First-principles data

* second intermediate in the aqueous cleavage of the Si-N bond of Si(NHSiH3)2(OH)-NHSiH3 (a cluster model of silicon nitride) by NH2OH (by its O), 3 further explicit waters, etchant at 1 mol/L, associative path; at this point: adduct: B3LYP-D4/C-PCM Si-N distance (bond to the leaving group) 1.732 Å
* the sixth intermediate in the aqueous cleavage of the Si-N bond of Si(NHSiH3)F2-NHSiH3 (a cluster model of silicon nitride) by water (helped by H3PO4), 3 further explicit waters, etchant at 1 mol/L, associative path; at this point: adduct: B3LYP-D4/C-PCM Si-N distance (bond to the leaving group) 1.939 Å, Si-O distance (new bond) 1.623 Å, angle between the new bond and the bond to the leaving group 90 degrees
* second intermediate in the aqueous cleavage of the Si-N bond of SiF3-NHSiH3 (a cluster model of silicon nitride) by acetic acid, 3 further explicit waters, etchant at 1 mol/L, associative path; at this point: adduct: B3LYP-D4/C-PCM Si-N distance (bond to the leaving group) 1.751 Å, Si-O distance (new bond) 1.682 Å, angle between the new bond and the bond to the leaving group 121 degrees
* second intermediate in the aqueous cleavage of the Si-N bond of Si(NH2)2(OH)-NH2 (a cluster model of silicon nitride) by acid hydrolysis with H3O⁺, 3 further explicit waters, etchant at 1 mol/L, associative path; at this point: adduct: B3LYP-D4/C-PCM Si-N distance (bond to the leaving group) 1.950 Å
* the sixth transition state in the aqueous cleavage of the Si-N bond of Si(NH2)2F-N(SiH3)2 (a cluster model of silicon nitride) by acid hydrolysis with H3O⁺, 3 further explicit waters, etchant at 1 mol/L, associative path; at this point: Si-N breaks: B3LYP-D4/C-PCM Si-N distance (bond to the leaving group) 2.694 Å, magnitude of the imaginary frequency 99 cm-1
* the second intermediate in the aqueous cleavage of the Si-N bond of Si(NH2)3-N(CH3)SiH3 (a cluster model of SiCN) by acid hydrolysis with H3O⁺, 3 further explicit waters, etchant at 1 mol/L, associative path; at this point: adduct: B3LYP-D4/C-PCM Si-N distance (bond to the leaving group) 1.758 Å, Si-O distance (new bond) 1.809 Å, angle between the new bond and the bond to the leaving group 96 degrees
* the third transition state in the aqueous cleavage of the Si-N bond of Si(NHSiH3)3-NH2 (a cluster model of silicon nitride) by NH2O⁻, 3 further explicit waters, etchant at 1 mol/L, associative path; at this point: Si-O forms: B3LYP-D4/C-PCM Si-N distance (bond to the leaving group) 2.019 Å, magnitude of the imaginary frequency 73 cm-1, Si-O distance (forming bond) 2.757 Å, angle between the forming bond and the bond to the leaving group 79 degrees
* second intermediate in the aqueous cleavage of the Si-N bond of SiF3-N(SiH3)2 (a cluster model of silicon nitride) by water (helped by H2PO4⁻), 3 further explicit waters, etchant at 1 mol/L, associative path; at this point: adduct: B3LYP-D4/C-PCM Si-N distance (bond to the leaving group) 1.803 Å
* first transition state in the aqueous cleavage of the Si-N bond of SiF3-N(SiH3)2 (a cluster model of silicon nitride) by HF with H3PO4, 3 further explicit waters, etchant at 1 mol/L, its parts already together, associative path; at this point: Si-F forms and H transfer: B3LYP-D4/C-PCM Si-N distance (bond to the leaving group) 1.689 Å, magnitude of the imaginary frequency 186 cm-1, Si-F distance (forming bond) 2.258 Å, angle between the forming bond and the bond to the leaving group 84 degrees
* second TS on the Si-N cleavage pathway for the reaction between HF2⁻ and the silicon nitride model cluster Si(NHSiH3)3-NH2 (solvent: water), 3 further explicit waters, etchant at 1 mol/L, associative path; at this point: Si-N breaks: B3LYP-D4/C-PCM Si-N distance (bond to the leaving group) 2.692 Å, magnitude of the imaginary frequency 108 cm-1
* gas-phase reaction H2O + cyclo[NHSiH2NHSiH2] → NH2SiH2NHSiH2OH, second reactant: a molecular model of a silazane ring of two Si; surface modeled: silicon nitride: ωB97X-D3(BJ) (remark: a structure keeps a stray imaginary mode) Si-N distance (reacting bond in the second reactant) 1.73 Å, Si-N Mayer bond order (reacting bond in the second reactant) 1.05, Hirshfeld charge on the Si at the reaction site in the second reactant 0.42 e
* fourth intermediate in the aqueous cleavage of the Si-N bond of Si(OSiH3)2(NH2)-NHSiH3 (a cluster model of silicon oxynitride) by F⁻, 3 further explicit waters, etchant at 1 mol/L, associative path; at this point: adduct: B3LYP-D4/C-PCM Si-N distance (bond to the leaving group) 1.965 Å, Si-F distance (new bond) 1.720 Å, angle between the new bond and the bond to the leaving group 175 degrees
* transition state 3 for aqueous-phase rupture of the Si–N bond by H₂O with H3PO4 assistance in a Si(NH2)3-NHSiF3 cluster representing silicon nitride, 3 further explicit waters, etchant at 1 mol/L, associative path; at this point: 2 H transfers: B3LYP-D4/C-PCM Si-N distance (bond to the leaving group) 1.742 Å, magnitude of the imaginary frequency 673 cm-1
* fifth transition state in the aqueous cleavage of the Si-N bond of Si(NH2)3-N(SiH3)2 (a cluster model of silicon nitride) by two HF, 3 further explicit waters, etchant at 1 mol/L, its parts already together, associative path; at this point: Si-N breaks: B3LYP-D4/C-PCM Si-N distance (bond to the leaving group) 2.633 Å, magnitude of the imaginary frequency 82 cm-1
* first intermediate of Si-N bond cleavage by OH⁻ in the silicon nitride cluster model Si(NH2)2F-NHSiH3 in aqueous solution, 3 further explicit waters, etchant at 1 mol/L, associative path; at this point: adduct: B3LYP-D4/C-PCM Si-N distance (bond to the leaving group) 1.755 Å, Si-O distance (new bond) 1.785 Å, angle between the new bond and the bond to the leaving group 94 degrees
* the first intermediate in the aqueous cleavage of the Si-N bond of Si(NH2)(OH)2-NH2 (a cluster model of silicon nitride) by H3PO4, 3 further explicit waters, etchant at 1 mol/L, associative path; at this point: adduct: B3LYP-D4/C-PCM Si-N distance (bond to the leaving group) 1.966 Å